At the r²SCAN+rVV10 level, a T-phase (P42/nmc) ZrO2 (101) film with 3 layers of metal ions and vacuum on both sides (indexed on a 3.6 × 3.6 × 5.2 Å cell, with 4 × (O replaced by 2 F) on each face per 45 Å² cell) (remark: not checked against measurements; it may have no barrier to the lower form; only metastable) shows a cation-plane spacing d(1–2), numbered from the outermost plane, mean of top and bottom of 2.979 Å.
At the r²SCAN+rVV10 level, a free-standing (001) film of 6 cation layers cut from polar orthorhombic (Pca21) Hf0.5Zr0.5O2 (polar axis c, Hf and Zr in alternate planes, with 1 × (O replaced by 2 F) on each face per 26 Å² cell, faces named by its polarization as cut) (remark: not checked against measurements; the film left that phase as it relaxed, and what it became depends on the search) shows an interlayer spacing between cation layers 1 and 2 (numbered from the positively polarized surface) of 2.600 Å, an interlayer spacing between cation layers 2 and 3 (numbered from the positively polarized surface) of 2.640 Å, an interlayer spacing between cation layers 3 and 4 (numbered from the positively polarized surface) of 2.617 Å, an interlayer spacing between cation layers 4 and 5 (numbered from the positively polarized surface) of 2.627 Å and an interlayer spacing between cation layers 5 and 6 (numbered from the positively polarized surface) of 2.634 Å.
At the r²SCAN+rVV10 level, an M-phase (P21/c) HfO2 (001) film with 6 layers of metal ions and vacuum on both sides (bare) (remark: not checked against measurements) shows a cation-plane spacing d(1–2), numbered from the outermost plane, mean of top and bottom of 2.631 Å, a cation-plane spacing d(2–3), numbered from the outermost plane, mean of top and bottom of 2.623 Å and a cation-plane spacing d(3–4), numbered from the outermost plane, mean of top and bottom of 2.618 Å.
According to r²SCAN+rVV10, a free-standing (110) film of 12 cation layers cut from anatase (I41/amd) TiO2 (bare) (remark: not checked against measurements) has a cation-plane spacing d(1–2), numbered from the outermost plane, mean of top and bottom of 0.775 Å, a cation-plane spacing d(2–3), numbered from the outermost plane, mean of top and bottom of 1.673 Å, a cation-plane spacing d(3–4), numbered from the outermost plane, mean of top and bottom of 1.122 Å, a cation-plane spacing d(4–5), numbered from the outermost plane, mean of top and bottom of 1.490 Å, a cation-plane spacing d(5–6), numbered from the outermost plane, mean of top and bottom of 1.213 Å and a cation-plane spacing d(6–7), numbered from the outermost plane, mean of top and bottom of 1.449 Å.